Computed values

At the r²SCAN+rVV10 level, the (01-14) surface of Cd3Te2S (space group P3m1) shows a surface formation energy of 0.37 J/m^2.
At the DFT-PBEsol level, the (010) surface of Sr2ReC2 (space group Pnma) shows a surface formation energy of 1.01 J/m^2.
According to DFT-r2SCAN, a tetragonal Be1 Ni4 Si1(113) slab (space group P4/mmm) (spin-paired calculation) has a surface formation energy of 2.20 J/m^2.
At the DFT-r2SCAN level, a tetragonal Ba2 F1 K1 O4 Si1(112) slab (space group I4/mcm) (remark: may be polar) shows a surface formation energy of 1.14 J/m^2.